Simulation summary

PET-OMat-S (machine-learned potential) gives wurtzite CdSe ((0001) biaxial strain, ε = -2%) a Tr(κ_L)/3 at 300 K of 7.615 W/(m·K), a lattice thermal conductivity κ_⊥ (normal to c) at 300 K of 6.778 W/(m·K), a lattice thermal conductivity in the c direction at 300 K of 9.289 W/(m·K) and a lattice thermal conductivity (κ_xx + κ_yy + κ_zz)/3 at 300 K with one isotope per element of 7.816 W/(m·K). Experiment gives CdSe (hexagonal, P63mc) a thermal conductivity of 6.9 W/(m K) (single crystal, along c, undoped). Experiment gives unstrained CdSe (hexagonal, point group 6mm, P63mc) a thermal conductivity of 6.2 W/(m K) (single crystal, in the basal plane, 293 K). Experiment gives unstrained CdSe (wurtzite, P63mc) a thermal conductivity of 0.09 W/(cm K) (300 K).